Computed values

Q: What does MACE-MPA-0 (machine-learned potential) give for Ge2Si11C [Imm2] (P = 3 GPa)?
A: The volume is 18.6 Å³ per atom.

Q: What does PBEsol give for Tl2VSCl5 [I4mm]?
A: The volume is 24.0 Å³ per atom.

Q: What does r2SCAN give for CsCrAs2S7 [C2] (remark: not the ground state)?
A: The volume is 27.8 Å³ per atom.

Q: What does SevenNet-0 (machine-learned potential) give for CdBe7S5Se3 [P3m1]?
A: The volume is 16.7 Å³ per atom.